LuPb2(100) surface (space group I4/mmm), slab thickness = 7.7 Å | LDA (VWN) (remark: doubtful: it includes the strain energy of another functional's geometry) | E_surf: 0.99 J m⁻²
ScZr3Sn2 (space group P-4m2), Sb substituting for Sn, 1 in 8 | PET-OMat-S (machine-learned potential) | substitution energy E_sub: -0.55 eV